First-principles data

Formula; Theory; Remark; Result
a-Si0.7Al0.3O1.85 on a 4H-SiC substrate; r2SCAN with hybrid band edges; "a learned potential made the glass; this method failed a lab check: barrier for electrons"; conduction-edge offset (insulator minus the semiconductor) 2.42 eV
Ti2AlN on BeTe(001); r2SCAN with HSE06 band edges; "this method failed a lab check: a barrier's change between two contacts on one III–V crystal; this method failed a lab check: a barrier's change between two nitrides or other such compounds on Si or Ge"; "barrier height ΦBn 1.85 eV; barrier height ΦBp 0.558 eV"